DFT results

Si, substitutional rhodium impurity, in its lowest form at each charge by HSE06 => relaxation volume (charge +1, Fermi level at the valence band top) -3.4 Å³, relaxation volume (charge +1, Fermi level at the conduction band bottom) -6.2 Å³, slope of the formation energy with tensile biaxial strain in the (001) plane (charge +1, Fermi level at the valence band top) 26 meV/%, slope of the formation energy with tensile strain under uniaxial stress along [110] (charge +1, Fermi level at the valence band top) 12 meV/%
reaction CH2* → CH* + H* on Si-terminated ZrSi2(021) (axes c < a < b) by optB88-vdW//rev-vdW-DF2 (remark: not checked against measurements) => reaction energy (each species adsorbed separately) -0.32 eV
gas-phase dissociation InMe3(py)⁺ → InMe2(py) + CH3⁺, py: pyridine by ωB97M-V//ωB97X-D3(BJ) (remark: not checked against measurements) => dissociation energy at 0 K 5.42 eV
gaseous ZnH(vinyl)⁺, doublet, cation of: hydrido(vinyl)zinc by ωB97X-D3(BJ) => Zn-H distance (center to ligand) 1.515 Å, Zn-C distance (center to ligand) 2.057 Å, C-Zn-H angle 179 degrees
amorphous oxide with a metal composition of In:Ga:Zn = 1:3:6, Ga atom (bonded to 4 O; 3.67 Å from the defect) at interstitial H (charge +1; as a hydroxyl; nearest metals Ga at 2.4 Å, In at 2.6 Å, In at 2.6 Å, Zn at 2.7 Å and Zn at 2.9 Å) by r2SCAN (remark: not checked against measurements; a learned potential made the glass; without the cell's charged background, about 0.2 eV higher per unit of positive charge; with the core hole its sign may differ) => initial-state Ga 1s binding-energy shift (relative to its element's mean in the defect-free film) 0.05 eV, initial-state Ga 1s binding-energy shift (relative to the same atom without the defect) 0.13 eV
monoclinic HfO2 [P21/c, monoclinic], boron incorporated on the hafnium sublattice, charge +1, spin 1, about C1 symmetry, nucleus: O with 3 Hf at 2.07 to 2.12 Å, 2.85 Å from the atom with the most spin by r2SCAN on HSE06 geometries (remark: a lower, rearranged state exists) => quadrupole coupling eQVzz/h of ¹⁷O 0.74 MHz, net spin on the atom (in its Voronoi cell) 0.075 electrons
[Al(SO4)2(H2O)4]- (solvent: water), octahedral, singlet, ligand bound by 2 sulfuryl O; ligand, in any protonation state: sulfate by B3LYP-D4/C-PCM with no outer waters => highest harmonic wavenumber 3790 cm-1
SiF3I adsorbate on TaSi2(10-12), Si-terminated by optB88-vdW//rev-vdW-DF2 (remark: the same calculation in rev-vdW-DF2 missed its lab check on binding energies) => harmonic free energy of adsorption at 10 Pa (200 °C) 0.79 eV, harmonic free energy of adsorption at 10 Pa (300 °C) 1.03 eV, harmonic free energy of adsorption at 10 Pa (400 °C) 1.27 eV
NF3 on the siloxane-terminated α-quartz SiO2(0001) surface, coverage 0.70 per nm², intact by r2SCAN+rVV10 => deformation energy of the surface 0.00 eV, deformation energy of the adsorbate 0.00 eV, interaction energy of the deformed adsorbate and surface -0.20 eV, nonlocal dispersion term of the adsorption energy -0.13 eV, zero-point energy change on adsorption 0.01 eV, highest harmonic wavenumber of the adsorbate 1044 cm-1
c-[CH(SiI)CHCHCHCH] adsorbed on NbSi2(10-12) with Si termination by rev-vdW-DF2 (remark: this method missed its lab check) => formation energy (against HI(g), SiH4(g), CH4(g) and H2(g)) 3.61 eV
H-elimination step cyclo[CCHCH(O)CH2CH2CH]* → cyclo[CCCH2CH2CH(O)CH]* + H* on an Ru(0001) slab by rev-vdW-DF2 (remark: this method missed its lab check) => activation barrier from the adsorbed reactant 0.44 eV
adlayer of CoCp on Co(0001), 0.85 nm² cell by optB88-vdW//rev-vdW-DF2 (remark: not checked against measurements; lies above a mixture of thinner and denser layers in rev-vdW-DF2) => mean formation energy per adsorbate (2.4 per nm², against Co(s), CH4(g) and H2(g)) 5.28 eV
the gas-phase dissociation RuFCl3 → RuFCl2 + Cl by r2SCAN-D4//ωB97X-D3(BJ) (remark: not checked against measurements; a ground state's spin is unsure) => bond dissociation energy at 0 K 2.46 eV
H-covered Ni(110) at a coverage of 23.6 H atoms/nm², starting from the clean surface, removal of one surface atom as Ni(g), 0.68 nm² cell by r2SCAN+rVV10 (remark: not checked against measurements; an upper bound; its electronic state is in doubt) => removal energy (at the easiest site found, with any ligands taken from the surface) 5.22 eV
dissociation of adsorbed AlCl3 into adsorbed AlCl2 and Cl on Cu(111) by harmonic transition-state theory on RPBE//rev-vdW-DF2 => log10 of the forward rate constant in s⁻¹ (200 °C) 10.5, log10 of the forward rate constant in s⁻¹ (300 °C) 10.8, log10 of the forward rate constant in s⁻¹ (400 °C) 11.1, log10 of the backward rate constant in s⁻¹ (300 °C, per site at unit coverages) 12.0, log10 of the reaction probability per collision from the gas (300 °C) -3.2
gas-phase reaction PH2(nPr) → PH3 + propene by transition-state theory on PBE0-D3(BJ) (remark: not checked against measurements) => log10 of the high-pressure rate constant in s⁻¹ (200 °C) -17.7, log10 of the high-pressure rate constant in s⁻¹ (300 °C) -12.2, log10 of the high-pressure rate constant in s⁻¹ (400 °C) -8.3
thermal ALD of Rh films on a Rh(111) substrate by alternating pulses of (EtCp)Rh(CHD) and O3, doses: 10 Pa for 2 s then 100 Pa for 10 s, with 5 s purges, chd: 1,3-cyclohexadiene by a mean-field microkinetic model on optB88-vdW//rev-vdW-DF2 (worse than guessing on published processes) (remark: this model missed its lab check; the model has no sink for the precursor's carbon, so any that stays limits growth; self-limited growth) => net Rh growth per cycle (200 °C) 2.9 atoms/nm², net Rh growth per cycle (300 °C) 2.8 atoms/nm², net Rh growth per cycle (400 °C) 2.3 atoms/nm²
Gd-doped polar orthorhombic Hf0.5Zr0.5O2 (Pca2₁) with Gd on 12.5% of cation sites and charge-compensating vacancies on 3.12% of O sites, (111) film at 0% biaxial strain, one quasi-random Hf14Zr14Gd4O62 cell by LDA (remark: not checked against measurements) => lattice constant a 5.201 Å, lattice constant b 5.050 Å, lattice constant c 5.096 Å
inward transport of fluorine atoms at the (110)-oriented molybdenum surface, the most weakly bound atom of an adsorbed layer of 5.3 F atoms/nm² (3 per cell), with the others left on the surface, from its most stable site on the surface to that 2.15 to 4.3 Å deep by BEEF-vdW + harmonic transition-state theory on rescaled rev-vdW-DF2 geometries and vibrations (remark: not checked against measurements; the saddle leads to a state with another adatom moved) => log10 of the rate constant in s⁻¹ (200 °C) -50.9, log10 of the rate constant in s⁻¹ (300 °C) -39.9, log10 of the rate constant in s⁻¹ (400 °C) -32.2
gas-phase dissociation Si(nPr)F3 → Si(nPr)F2 + F by CCSD(T)//ωB97X-D3(BJ) (remark: not checked against measurements) => bond dissociation energy at 0 K 7.12 eV
zircon-type HfSiO4, interstitial hydrogen atom paired with an interstitial hydrogen atom, charge 0, C2 symmetry, atom: one of the defect's two H, with 1 H and 1 Hf as neighbours by r2SCAN => bond angle H-H-Hf 80 degrees
short-circuited capacitor of tetragonal P4mm KNbO3(001) with Ni-terminated NiAl(001) electrodes, 17 cation planes thick, ending in NbO2, CsCl-type NiAl strained to fit the film, abrupt single-domain model by r2SCAN+rVV10 (remark: not checked against measurements; sensitive to the k-mesh; carriers spilled into the film in r2SCAN+rVV10, so barriers and fields reflect a pinned band edge, not the interface) => out-of-plane electric field in the film (negative if it opposes the polarization) -1.2 MV/cm
isolated Cd⁰–I⁰ atom pair, lowest electronic state found, relative to the separate atoms by scalar-relativistic Hartree-Fock (remark: not checked against measurements) => interaction energy (0.8 Å apart) 733.3 eV, interaction energy (0.9 Å apart) 472.0 eV, interaction energy (1 Å apart) 300.4 eV, interaction energy (1.1 Å apart) 191.6 eV, interaction energy (1.2 Å apart) 123.6 eV, interaction energy (1.3 Å apart) 80.95 eV
clean α-Al2O3(0001) surface, C atom (bonded to N and 3 C; C-N 1.46 Å, C-C 1.54 to 1.55 Å) of intact adsorbed W(NtBu)2(NMe2)2, coverage 0.73 per nm² by HSE06 ΔSCF on r2SCAN+rVV10 geometries (remark: its lab check passed, but had no case like this) => core-level C 1s binding energy (from the vacuum level of the adsorbate-free surface, calibrated to one measured line) 292.41 eV
extra Zn atom in amorphous SiOₓ with x = 1.5, Fermi level at mid-gap by HSE06 on r2SCAN geometries (remark: not checked against measurements; the glass is a bond-switching model; no lower charge was tried) => most stable charge state 0.00 e
gaseous CrO2(OH), name: hydroxodioxochromium by ωB97M-V without VV10//ωB97X-D3(BJ) => dipole moment 2.72 D
α-Ga2O3, interstitial lithium atom, with the pure elements as reservoirs by r2SCAN with HSE06 band edges (remark: a lower state may be missing; not checked against measurements) => formation energy with Fermi level in mid gap -1.87 eV, most stable charge with Fermi level in mid gap 1 e
gaseous Fe(CO)3(N2)⁻, doublet, anion of: tricarbonyl(dinitrogen)iron by ωB97X-D3(BJ) => largest C-Fe-N angle 119 degrees
TiO2 [P42/mnm, tetragonal], slip on (101) with slip vector [10-1], between atomic planes 0.76 Å apart by HSE06 on r2SCAN geometries (remark: not checked against measurements; the crystal is soft or unstable, so it depends on the cell's height) => unstable stacking fault energy (relaxed only along the normal) 2107 mJ/m²
homogeneous gas-phase protolytic reaction between SiBr4 and HCl producing SiBr3Cl and HBr by transition-state theory with Eckart tunneling on r2SCAN-D4//ωB97X-D3(BJ) (remark: the same calculation in ωB97M-V missed its lab check on rates) => log10 of the rate constant in cm³ molecule⁻¹ s⁻¹ (100 °C, high-pressure limit) -33.7, log10 of the rate constant in cm³ molecule⁻¹ s⁻¹ (200 °C, high-pressure limit) -29.2, log10 of the rate constant in cm³ molecule⁻¹ s⁻¹ (300 °C, high-pressure limit) -26.2, log10 of the rate constant in cm³ molecule⁻¹ s⁻¹ (400 °C, high-pressure limit) -24.1
ZrO2 in the P21/c phase with Si/(total cations) = 12.5% and the dopants filling adjacent cation sheets one at a time perpendicular to the polar cell's a axis, stress-free, Zr28Si4O64 cell by r2SCAN+rVV10 (remark: the monoclinic phase is strongly distorted) => density 5.571 g/cm³, effective polar phonon frequency 351 cm-1
reaction Ir(CO)3(NO)⁺(g) → Ir(CO)2(NO)(g) + CO⁺(g) by ωB97M-V//ωB97X-D3(BJ) (remark: not checked against measurements; far from the other functionals) => dissociation energy at 0 K 7.65 eV